| Compound | Space group | Case | Functional | Remark | Result |
|---|---|---|---|---|---|
| the reaction SiF2CH3* → CH3* + SiF2* on Ir(111) | - | - | r2SCAN+rVV10//rev-vdW-DF2 | the same calculation in rev-vdW-DF2 missed its lab check | forward activation barrier from the adsorbed reactant 0.32 eV |
| Ta(NH3)Br4* → Ta(NH3)Br3* + Br* on the N-terminated ε-TaN(10-11) surface | - | - | rev-vdW-DF2 | this method missed its lab check | forward activation barrier from the adsorbed reactant 0.00 eV |
| α-cristobalite SiO2(101) with 4.9 single silanols per nm² | - | surface O atom (bonded to H and Si, and to Hf of the adsorbate; level with the adsorbate-free surface's top heavy atom) beside the adsorbed product of the step O-Hf(NEt2)3* + H2O → O-Hf(NEt2)2(OH)* + HNEt2 (earlier: Hf(NEt2)4 binds at O-H and loses NEt2 as HNEt2), coverage 0.61 per nm² | r2SCAN on r2SCAN+rVV10 geometries | the product may have lower forms | Bader charge on O in the ground state -1.50 e; atoms-in-molecules (AIM) charge on O with the core vacancy present and its charge counted -0.91 e |
| N dangling bond (backed by three Ga) with added H near the interface of Al2SiO5 on GaN(0001) | - | 1.3 Å inside GaN from interface 2, Al2SiO5/GaN on the (000-1) N face | r2SCAN | one site in one model; a lower structure may be missing; not checked against measurements | dissociation energy for release of a free H atom, defect charge q = 0 in both initial and final states 4.79 eV; energy cost of removing the bound H as a free atom with the Fermi energy at the valence band edge Ev of GaN 4.79 eV; energy cost of removing the bound H as a free atom with EF at mid-gap of GaN 4.43 eV; energy cost of removing the bound H as a free atom with EF at the conduction band edge of GaN 3.25 eV |
| atomic H adsorbed on Si-terminated tetragonal MoSi2(112) precovered with 12.1 Si per nm² | - | 1.24 nm² cell | r2SCAN+rVV10//rev-vdW-DF2 | the same calculation in rev-vdW-DF2 missed its lab check on clean surfaces; the surface itself rearranges; the layer rearranges into a lower form than its reference | energy of formation from H2(g) -0.82 eV; change in adsorption energy relative to the clean surface (positive = weaker binding) -0.20 eV |
| adlayer of vtms on Cu(111) | - | 1.41 nm² cell, vtms: vinyltrimethylsilane, SiC5H12 | rev-vdW-DF2 | - | work function at a coverage of 0.7 per nm² 4.39 eV; mean Bader charge per adsorbate at 0.7 per nm² -0.07 e; work function at a coverage of 1.4 per nm² 4.02 eV; mean Bader charge per adsorbate at 1.4 per nm² -0.09 e; work function at a coverage of 2.1 per nm² 3.79 eV; mean Bader charge per adsorbate at 2.1 per nm² -0.12 e |
| hexagonal BaTiS3 | #194 | at the r2SCAN equilibrium geometry | PBEsol + Boltzmann transport with a constant mean free path | the same calculation in r2SCAN missed its lab check; its Fermi surface is small, so slight doping could change this greatly; it has a gap, or nearly one, in some functional, so may be no metal; a component's sign depends on the scattering that is assumed; may not be converged | ordinary RH at 295 K (H ∥ a, low-field limit, negative if electron-like) -70.5 ×10⁻¹⁰ m³/C; initial slope dρ_H/dB of the ordinary Hall resistivity at 295 K for B ∥ c (negative if electron-like) 128 ×10⁻¹⁰ m³/C; direction-averaged ordinary low-field Hall coefficient RH at 295 K (negative for electrons) -4.19 ×10⁻¹⁰ m³/C |
| substitutional Ag at the Ir site 4.4 Å below the Al/Ir-terminated IrAl(110) surface | - | - | rev-vdW-DF2 | this method missed its lab check on pure metals | Ag_Ir defect formation energy with chemical potentials from solid Ag and solid Ir 2.16 eV |
| O2 interstitial in amorphous Ga2O3 | - | void-adjacent site whose q = 0 configuration is triplet O2 with neither O metal-bound | DD-PBE0 | a learned potential made the glass; not checked against measurements, and a related check on crystals missed; one site in one model | (2-/0) level's depth below the conduction band minimum 1.62 eV; (-/0) level's depth below the conduction band minimum 0.86 eV; (2-/-) level's depth below the conduction band minimum 2.38 eV |
| C54-TiSi2 | - | complex formed by a missing Ti atom and Ta incorporated on the Ti sublattice, in the energetically most favorable arrangement on its migration route | r2SCAN | a rival form or path lies close; not checked against measurements | lowest principal elastic dipole moment (positive sign: defect expands the lattice) -4.3 eV; intermediate eigenvalue of the elastic dipole tensor (positive for lattice expansion) -1.2 eV; largest principal value of the elastic dipole tensor (positive for lattice expansion) -0.8 eV |
| pair of neutral As and Y atoms in vacuum | - | pair energy minus the sum of the isolated-atom energies, lowest state found | scalar-relativistic LDA | not checked against measurements | interaction potential at an internuclear distance of 0.3 Å 8202.2 eV; interaction potential at an internuclear distance of 0.35 Å 5539.1 eV; interaction potential at an internuclear distance of 0.4 Å 3834.5 eV; interaction potential at an internuclear distance of 0.45 Å 2741.0 eV; interaction potential at an internuclear distance of 0.5 Å 2029.6 eV; interaction potential at an internuclear distance of 0.6 Å 1103.8 eV |
| interfacial P in the Cu(111)/N-TaN(0001) coincidence interface (N-terminated TaN, WC structure type) | - | 0.66 nm² of interface per solute atom, surface cell ratio 4:3, relative rotation 30°, residual TaN strain -0.6% / -0.6% | PBEsol | not checked against measurements; an idealized interface, with no sites tried inside the TaN | ΔE_seg for the most stable segregation site, bulk Cu substitutional reference (negative = attractive) -0.49 eV |
| β-Si3N4(0001) slab carrying 6.0 OH and 6.0 NH surface groups per nm² | - | 1.50 nm² supercell | HSE06-D3(BJ)//r2SCAN+rVV10 | one edge is a state of the slab's back; the slab has a lower form | E_HOMO − E_vac of the slab -7.25 eV; conduction-band edge of the slab with respect to the vacuum level -2.17 eV |
| Ni3Si | #221 | F in an interstitial position, HF/H2 atmosphere at 1 bar per gas, in the absence of compound formation | RPBE on rescaled r2SCAN geometries | not checked against measurements | common logarithm of the equilibrium F-to-host atom ratio in solid solution at 100 °C -66.2; common logarithm of the equilibrium F-to-host atom ratio in solid solution at 400 °C -38.8; common logarithm of the equilibrium F-to-host atom ratio in solid solution at 800 °C -26.0 |
| gadolinium-doped Hf0.5Zr0.5O2, monoclinic P21/c polymorph, 6.25% cation-site substitution, 1.56% of O sites vacant as compensation | - | cell and ions relaxed to zero stress, single Hf15Zr15Gd2O63 SQS cell | LDA | - | mean static relative permittivity at constant strain 18.2; lowest principal clamped static permittivity ε^S 15.3; intermediate principal low-frequency dielectric constant at constant strain, ionic plus electronic 18.7; highest principal static relative permittivity at constant strain 20.5 |
| monoclinic HfO2 | #14 | complex formed by H in an interstitial position and W incorporated on the Hf sublattice, energetically preferred configuration in each charge state | HSE06 | the supercell may bias an open shell's anisotropy; not checked against measurements | (+1/0) charge transition level above the VBM at -1.5% hydrostatic volume change 3.445 eV; (+1/0) charge transition level above the VBM at +1.5% hydrostatic volume change 3.507 eV; ε(+1/0) − E_VBM at -2% biaxial (001) strain 3.593 eV; ε(+1/0) − E_VBM at +2% biaxial (001) strain 3.408 eV; CTL (+1/0) referenced to the valence band edge at -1% strain, uniaxial loading along [100] 3.471 eV; CTL (+1/0) referenced to the valence band edge at +1% strain, uniaxial loading along [100] 3.461 eV |